Within PBEsol, silver lanthanum tungstate (LaAgW2O8) in C2/m is found to have a CBM effective mass of 1.41 m₀.

Within PET-OMat-S (machine-learned potential), CoPd3AgCd3 in P4mm is found to have a volume per atom of 17.1 Å³ per atom.

Within SevenNet-l3i5+D3(BJ) (machine-learned potential), LaScF6 in P-3m1 is found to have a volume per atom of 14.8 Å³ per atom.

Within PBE, CaGa2P2 in P63/mmc is found to have a lattice constant a of 3.869 Å, a lattice parameter c of 16.53 Å, a theoretical density of 3.741 g/cm^3, an average nearest-neighbour interatomic distance of 2.544 Å, a smallest first-neighbour distance of phosphorus of 2.448 Å and a maximum first-shell bond length around phosphorus of 2.448 Å. In experiments on it, a = 3.824, c = 16.393 Å (hexagonal, single crystal, 200 K) and the density is 3.853 g/cm³ (hexagonal, single crystal, 200 K, X-ray density).

Within rev-vdW-DF2, MoTiSe3Te in P2_1/m (uniaxially strained by -1% along [100]) is found to have a volume per atom of 22.2 Å³ per atom.

NaNbS2 in P6_3/mmc (ε_biax = +1.5% in the (10-10) plane) was studied in PBEsol, where its orientationally averaged effective hole mass (harmonic average) equals 0.659 m₀, its strain energy per atom equals 4.078 meV per atom and its average in-plane stress (tensile positive) equals 2.403 GPa.

Within PBE, Pb3Hg3STe5 in Pmmm (in the unit cell of Pb3Sn3STe5) (remark: doubtful) is found to have an electronic DOS in a window of about ±0.4 eV centered on the Fermi energy of 0.383 states/eV per atom.

Within PBEsol, GaAl5As6 in P3m1 is found to have a calculated band gap Eg of 1.14 eV.